First-principles data

With r²SCAN, we obtain for the orthorhombic Ru3Ir(1 0 0) surface (Imm2) (6.8-Å-thick slab) a surface formation energy of 3.56 J/m2.
Calculations on the rhombohedral B4PAsSb2(11-20) surface (R3m) (3.5-Å-thick slab) with PET-MAD-S 1.6 (machine-learned potential) yield a surface formation energy of 1.00 J/m2.
With HSEsol, we obtain for the tetragonal CaLa4Y(1 1 0) surface (P4/mmm) (10.4-Å-thick slab) (remark: doubtful: it includes the strain energy of another functional's geometry) a surface formation energy of 0.78 J/m2.
Calculations on the orthorhombic RuCoNi(0 1 0) surface (Pmm2) (12.5-Å-thick slab) with r²SCAN (remark: doubtful: it includes the strain energy of another functional's geometry) yield a surface formation energy of 2.73 J/m2.
With PBEsol, we obtain for the full-Heusler MnCu2In(1 1 0) surface (4.3-Å-thick slab) a surface formation energy of 1.31 J/m2.
With PET-OMat-S (machine-learned potential), we obtain for the (110) surface of TiPdNiSn (F-43m) (8.8 Å film) a surface formation energy of 1.18 J/m2.
With PET-MAD-S 1.6 (machine-learned potential), we obtain for the (0 0 1) facet of orthorhombic gallium(II) sulfide (GaS) (Pnnm) (10.9-Å-thick slab) a surface formation energy of 0.64 J/m2.
Calculations on the trigonal BaZrPd2Sb2(11-20) surface (P-3m1) (9.1-Å-thick slab) with optPBE-vdW (remark: doubtful: it includes the strain energy of another functional's geometry) yield a surface formation energy of 0.89 J/m2.